{"compound": "amorphous InGaZnO_x (In/Ga/Zn molar ratio 3/2/1)", "system": "O atom (bonded to 1 In and 2 Ga; 2.70 Å from the defect) at an O vacancy holding one H (charge +1; as H on metal; the missing O was bonded to 2 In and 2 Ga; nearest metals In at 2.0 Å, Ga at 2.3 Å, In at 2.3 Å, Ga at 2.4 Å and In at 2.9 Å)", "method": "r2SCAN", "remark": "such values missed their lab check; a learned potential made the glass; the sign means little, as η is near 1", "C_Q(¹⁷O) [MHz]": 4.75, "electric field gradient asymmetry parameter": 0.99}
{"compound": "orthorhombic zirconium monosilicide (ZrSi)", "space_group": "Cmcm", "system": "0.2 atomic percent excess silicon", "method": "PBEsol + transition-state theory with r2SCAN vibrations", "remark": "the same calculation in r2SCAN missed its lab check on diffusion in compounds; a lower path may exist", "-d ln D/d(1/kBT) at 300 °C, D being the net-transport (not tracer) diffusivity of Zr along b [eV]": 4.07, "base-10 logarithm of the net-transport diffusion coefficient of zirconium along [010], as distinct from its tracer value, in cm²/s at 100 °C": -59.5, "base-10 logarithm of the net-transport diffusion coefficient of zirconium along [010], as distinct from its tracer value, in cm²/s at 300 °C": -40.4, "base-10 logarithm of the net-transport diffusion coefficient of zirconium along [010], as distinct from its tracer value, in cm²/s at 400 °C": -35.1}
{"compound": "4H-carborundum", "system": "tantalum replacing carbon, 4H phase, Ta displaced from the quasi-cubic C site on relaxation, +1 charge state, 1×10²⁰ defects per cm³, without phonon-electron scattering", "method": "HSE06 (partly with r2SCAN force constants) + T-matrix and Boltzmann transport", "remark": "the same calculation in r2SCAN missed its lab check on dopants that give free carriers; the defect's scattering is probably a little low; from a small supercell, whose images affect the defect strongly", "mode-averaged phonon-defect scattering rate at ν = 2 THz [ns⁻¹]": 5.7, "mode-averaged phonon-defect scattering rate at ν = 3 THz [ns⁻¹]": 150, "mode-averaged phonon-defect scattering rate at ν = 4 THz [ns⁻¹]": 670, "mode-averaged phonon-defect scattering rate at ν = 6 THz [ns⁻¹]": 130, "mode-averaged phonon-defect scattering rate at ν = 8 THz [ns⁻¹]": 230, "mode-averaged phonon-defect scattering rate at ν = 12 THz [ns⁻¹]": 180}
{"compound": "hydrogenated amorphous SiCN with 39 atomic percent hydrogen (simulated as Si36N22C28H54)", "system": "reaction Si-H + H2O → Si-OH + H2 of one molecule with one Si-H bond, one representative bond, length 1.49 Å, reacting Si center with 1 H and 3 C neighbors, departing H with 1 Si", "method": "r2SCAN+rVV10", "remark": "barely checked against measurements; the glass is a bond-switching model; probably about 0.2 eV too low, to judge by coupled cluster on molecules", "barrier height ΔE‡ relative to the infinitely separated molecule and glass [eV]": 1.40, "energy barrier relative to the most stable pre-reaction complex at the bond [eV]": 1.76}
{"compound": "H interstitial in amorphous In-Ga-Zn-O (In:Ga:Zn = 2:3:1)", "system": "q = -1, hydroxyl, r(O–Zn) = 1.98 Å, r(O–In) = 2.12 Å, r(H···O) = 1.78 Å for the next-nearest O", "method": "r2SCAN", "remark": "a learned potential made the glass; this method's wavenumbers just missed their lab check", "harmonic O-H stretching frequency [cm⁻¹]": 3348, "R_O-H [Å]": 0.984, "H Bader charge [e]": 0.60}
{"compound": "protolytic ligand substitution of TiI4(g) with HN(CH3)2(g) that produces Ti(N(CH3)2)I3(g) and releases HI(g)", "method": "ωB97M-V//ωB97X-D3(BJ)", "remark": "this method missed its lab check on activation energies", "singlet TS enthalpy relative to isolated reactants (T = 298 K) [kJ mol⁻¹]": 27.4}
{"compound": "Si substituting for Al at the Al3Sc(111)/Ti-terminated TiN(111) coincidence interface", "system": "minimum-energy site, areal solute density 1/0.87 nm⁻², commensurate 1:4 surface cells, θ = 0°, ε(TiN) = -3.4%, -3.4%", "method": "r2SCAN", "remark": "an idealized interface, with no sites tried inside the TiN", "minimum Si-Ti distance from the solute [Å]": 2.71, "minimum Si-Al distance from the solute [Å]": 2.76, "minimum Si-Sc distance from the solute [Å]": 2.84, "minimum Si-N distance from the solute [Å]": 3.71, "silicon solute atomic volume from Voronoi analysis [Å3]": 16.8}
{"compound": "Hf0.5Zr0.5O2/SiO2 on Si(001)", "system": "O atom (bonded to 2 Si at 1.65 to 1.66 Å with an angle of 145°; 1.7 Å from the defect's centre; 0.1 Å into the Si from the Si/SiO2 interface at the channel's upper face) at a Si dangling bond (backed by two Si and one O) (charge 0; spin moment 1 μB; 0.6 Å into the Si from the Si/SiO2 interface at the channel's upper face) in a stack", "method": "HSE06 ΔSCF", "remark": "atoms' shifts narrowly missed their lab check; one small model of the interface; the mean of any spin-split line; includes this model's interface dipole", "O 1s core-level shift relative to the mean binding energy inside the defect-free amorphous SiO2 on the channel's upper face [eV]": -1.16}
{"compound": "Ba:HfO2 in the antipolar Pbca phase, 3.12 cation% Ba, with compensating V_O on 1.56% of O sites", "system": "film constrained in plane to the (001) net of the polar phase, biaxially strained by -1%, own lowest-energy orientation, alloy modeled by one Hf31BaO63 SQS", "method": "r2SCAN", "remark": "not checked against measurements", "calculated band gap (counting any defect levels) [eV]": 4.71}
{"compound": "elemental silicon-I", "system": "substitutional nitrogen, 1×10²⁰ cm⁻³ neutral defects, each with 1 unpaired electron and nitrogen relaxed off-center", "method": "HSE06 (partly with r2SCAN force constants) + T-matrix and Boltzmann transport", "remark": "the same calculation in r2SCAN missed its lab check; leaves out scattering by the defect's spin or reorientation; from a small supercell, whose images affect the defect strongly", "mode-averaged phonon-defect scattering rate at ν = 1 THz [ns⁻¹]": 0.13, "mode-averaged phonon-defect scattering rate at ν = 1.5 THz [ns⁻¹]": 0.71, "mode-averaged phonon-defect scattering rate at ν = 2 THz [ns⁻¹]": 2.7, "mode-averaged phonon-defect scattering rate at ν = 3 THz [ns⁻¹]": 32, "mode-averaged phonon-defect scattering rate at ν = 4 THz [ns⁻¹]": 91, "mode-averaged phonon-defect scattering rate at ν = 6 THz [ns⁻¹]": 130}
{"compound": "OAc⁻ formation from Ga(OAc)2 by gas-phase DEA with loss of neutral Ga(OAc)", "method": "ωB97M-V//ωB97X-D3(BJ)", "remark": "not checked against measurements", "thermodynamic energy threshold E_thr at 0 K [eV]": -0.93}
{"compound": "N penetration into Al3Sc(111) (Al/Sc termination)", "system": "N coverage 4.6 nm⁻² (4 per cell), least strongly bound atom, lowest-energy adsorption site → lowest-energy subsurface site (depth ≤ 2.15 Å), others stay on the surface", "method": "RPBE on rescaled rev-vdW-DF2 geometries", "remark": "not checked against measurements", "overall activation energy (no ZPE) [eV]": 0.82}